Computed values

Compound & Case & Theory & Remark & Result \\
\hline
adlayer of atomic O on Al-terminated D023-ZrAl₃(110) & A = 1.47 nm² & rev-vdW-DF2 & lies above a mixture of thinner and denser layers in rev-vdW-DF2 & work function for an areal density of 4.1 adsorbates per nm² 4.53 eV; Δq_Bader per adsorbate (mean, negative for electron gain) at 4.1 nm⁻² -1.66 e; work function for an areal density of 6.1 adsorbates per nm² 4.84 eV; Δq_Bader per adsorbate (mean, negative for electron gain) at 6.1 nm⁻² -1.66 e \\
N/W(110) with 14.2 N atoms nm⁻² adsorbed on the originally clean surface & cell area 0.85 nm² & r²SCAN+rVV10 & a rebuilt layer, which a real surface needn't reach; this method missed its lab check on level shifts & work function (WF) 4.85 eV; ΔWF vs. unmodified surface -0.08 eV \\